Calculated properties

crystal; symmetry; system; method; remark; result
NbO8Ti3; Pmm2; neutral niobium-on-titanium antisite (NbTi) (site 1 of 3), 24-atom host supercell; hybrid DFT (HSE06); -; density of states within about 0.4 eV of the Fermi level 0.326 states/eV per atom
CoGa4RuSc3; P3; neutral interstitial cobalt (Co_i), 27-atom host supercell; r²SCAN+rVV10; -; density of states within about 0.4 eV of the Fermi level 0.507 states/eV per atom
YScN2; I41/amd; (110) surface, 16.6 Å film; DFT (r2SCAN); -; surface energy 2.34 J/m2
ordered MgS0.25Te0.75; Pmn2_1; bromine at the sulfur position (BrS), 1/4 substitution; TM; doubtful: it includes the strain energy of another functional's geometry; substitution energy 2.23 eV
Al2Au4MgY; R-3m; neutral gold monovacancy (VAu) (14-fold site), 32-atom host supercell; DFT (PBEsol); -; density of states within about 0.4 eV of the Fermi level 0.384 states/eV per atom
NY5; R-3m; -; DFT (r2SCAN); -; density of states within about 0.4 eV of the Fermi level 1.073 states/eV per atom
Cu3Ga2Hf2Ni; P3m1; (11-20) facet, d_slab = 4.1 Å; hybrid DFT (HSE06); -; density of states within about 0.2 eV of the Fermi level 0.450 states/eV per atom
SrB2NbO6; R-3; neutral O vacancy, 30-atom cell, from the pure elements; DFT (r2SCAN); -; defect formation energy 5.46 eV
BiCl6CsMn; P312; -; DFT (r2SCAN); doubtful; hole mass (harmonic mean over directions) 4.910 m_e
CuZnGaSe3; Cm; -; GW (G0W0 from r²SCAN); -; "calculated widest gap near the Fermi level 0.878 eV; calculated gap between filled and empty levels 0.878 eV"
CaSc2Pt3; P4/mmm; Sr substituting for Ca, 1 in 4; DFT (r2SCAN); -; substitution energy 0.47 eV
Ag2GaInSr; Imm2; (010) facet, d_slab = 8.9 Å; r²SCAN+SOC; doubtful; density of states within about 0.2 eV of the Fermi level 0.359 states/eV per atom
Pt2NiAg; -; (11-20) film, about 8 Å thick, with Cu for the outermost Ag; DFT (r2SCAN); -; work function 4.76 eV
Fe2MnNi2; R-3m; -; DFT (PBEsol); -; "density of states within about 0.2 eV of the Fermi level 1.324 states/eV per atom; spin polarisation near the Fermi level 10.14 %; shear modulus (Hill average) 63.38 GPa; Young's modulus (Hill average) 171.7 GPa; elastic constant C11 343.9 GPa; elastic constant C12 123.6 GPa"
Ca8Pd6Sr; R-3; -; DFT (r2SCAN); -; "lattice constant a 8.695 Å; lattice constant c 18.25 Å"
Ca2Cu3Ga2; C2/m; -; optB88-vdW; -; density of states within about 0.4 eV of the Fermi level 0.465 states/eV per atom
C3MoNTi3; R3m; boron at the carbon position (BC) (site 1 of 3), 1/12 substitution; hybrid DFT (HSE06); -; density of states within about 0.4 eV of the Fermi level 0.277 states/eV per atom
ordered TaWS0.5Se3.5; Pm; neutral selenium monovacancy (VSe) (site 7 of 7), 24-atom host supercell; rVV10; -; density of states within about 0.4 eV of the Fermi level 0.520 states/eV per atom
Ir2Si; Pnma; (100) surface, 13.1 Å film; r²SCAN+SOC; -; work function 4.96 eV
Ir8Ru3; C2/m; -; DFT (PBEsol); -; density of states within about 0.4 eV of the Fermi level 0.907 states/eV per atom
ZrGeO4; C2/c; In substituting for Ge, 1 in 4; LAK; -; "net spin moment of the cell 1 μB; largest spin moment on one atom 0.121 μB"
Mg5Pt2; C2/c; (001) facet, d_slab = 11.2 Å; hybrid DFT (HSE06); -; density of states within about 0.2 eV of the Fermi level 0.330 states/eV per atom
Sr2Ir4ZnSn3; P-4m2; neutral Ir-on-Sn antisite (4-fold site), 30-atom cell; hybrid DFT (HSE06); -; density of states within about 0.4 eV of the Fermi level 0.335 states/eV per atom
C7GeSi8; Amm2; neutral carbon monovacancy (VC) (site 4 of 4), 32-atom host supercell, chemical potentials taken from the elemental phases; PET-OMat-S (machine-learned potential); -; defect formation energy 2.21 eV
MgMoO6Te; P2_12_12; 2D slab, 1-layer-thick film; r²SCAN+rVV10; -; cleavage energy 0.52 J/m2
BCLi; P6_3/mmc; (11-20) facet, d_slab = 5.5 Å; MACE-MPA-0 (machine-learned potential); -; surface energy 2.69 J/m2
As5In8N3; Pmm2; selenium at the arsenic position (SeAs) (site 1 of 3), 1/10 substitution; DFT (r2SCAN); -; substitution energy -0.78 eV
B2InNb4P; P-6m2; (11-20) facet, d_slab = 8.2 Å; DFT (r2SCAN); -; work function 3.76 eV
laurionite-type HIOPb; -; (010) facet, d_slab = 10.4 Å; vdW-DF-C09; -; ionization energy 5.38 eV
Cs2KRhCl6; Fm-3m; neutral Cl vacancy, 40-atom cell, from the pure elements; r²SCAN+D3(BJ); -; defect formation energy 2.56 eV
IrMn3; Pm-3m; (111) facet, d_slab = 8.2 Å; PBEsol+SOC; doubtful; surface energy 2.65 J/m2
H4KMgRb; I4mm; (100) facet, d_slab = 10.1 Å; DFT (r2SCAN); -; ionization energy 3.67 eV